Within DFT (r2SCAN), Cr2S3 (space group P21/m) is found to have a me*[010] of 0.78 m_0, an electron effective mass me* at 18° to [101] of 1.9 m_0 and an electron effective mass me* at 3° to [10−1] of 13 m_0.
Within DFT (r2SCAN), AlBaBiO4 (space group P21/m) is found to have an effective mass of electrons along the crystallographic a axis of 0.50 m_0, a me*[010] of 0.83 m_0 and an electron effective mass perpendicular to the ab plane of 9.5 m_0.
O6RhSbSr2 (space group P21/c) was studied in DFT (r2SCAN), where its me*[010] equals 1.3 m_0, its electron effective mass at 22° from the normal to the bc plane equals 1.4 m_0 and its electron effective mass me* at 2° to [10−1] equals 1.4 m_0.
K2TlRuCl6 (space group P-1) was studied in r2SCAN+rVV10, where its effective mass of electrons in the [11−1] direction equals 0.91 m_0 and its electron effective mass me* at 8° to [1−11] equals 3.5 m_0.
BiLi4O6Rh (space group C2) was studied in DFT (r2SCAN), where its electron effective mass at 14° from c* equals 0.88 m_0, its me*[010] equals 1.2 m_0 and its electron effective mass me* at 14° from a equals 1.5 m_0.
B12H12Lu (space group C2/c) was studied in DFT (r2SCAN), where its me*[010] equals 1.2 m_0, its electron effective mass at 10° from the normal to the bc plane equals 1.2 m_0 and its effective electron mass at 10° to the c direction equals 2.2 m_0.
Within r2SCAN+rVV10, Br6CsRb2Y (space group P21/c) is found to have a me*[010] of 2.8 m_0, an electron effective mass me* at 10° from a of 3.7 m_0 and an electron effective mass at 10° from c* of 4.0 m_0.
BrCl7Nb3 (space group Cm) was studied in r2SCAN+rVV10, where its me*[010] equals 4.7 m_0, its electron effective mass me* at 11° from a equals 4.9 m_0 and its electron effective mass at 11° from c* equals 8.6 m_0.